{"compound": "gaseous TiH", "system": "name: titanium monohydride", "method": "B2GP-PLYP-D3(BJ)//ωB97X-D3(BJ)", "remark": "not checked against measurements", "vertical ionization energy [eV]": 6.53, "adiabatic ionization energy [eV]": 6.52, "vertical electron affinity [eV]": 0.60, "adiabatic electron affinity [eV]": 0.63, "anion vertical detachment energy [eV]": 0.67}
{"compound": "beta-silicon nitride", "space_group": "P63/m", "system": "vacancy–C defect pair (VN–CSi), charge +3, on the N site with 3 Si at 1.73 Å, atom: Si with 3 N at 1.65 to 1.66 Å, 2.4 Å from the defect", "method": "PBEsol ΔSCF on r2SCAN geometries", "remark": "such values missed their lab check; the frozen core may make Si's shifts 10 to 20% too large", "core-level Si 2p binding-energy shift (relative to the perfect crystal) [eV]": 1.98}
{"compound": "isolated neutral Ca–Ag atom pair", "system": "lowest state found, classical two-body scattering using the repulsive portion of V(R), COM collision energy", "method": "scalar-relativistic ωB97M-V", "remark": "not checked against measurements", "momentum-transfer cross section (at 100 eV) [Å²]": 4.09, "momentum-transfer cross section (at 300 eV) [Å²]": 2.49, "momentum-transfer cross section (at 1000 eV) [Å²]": 1.36, "momentum-transfer cross section (at 3000 eV) [Å²]": 0.683}
{"compound": "gaseous SiFI2", "system": "name: fluorodiiodosilyl radical", "method": "ωB97M-V without VV10//ωB97X-D3(BJ)", "dipole moment [D]": 0.81}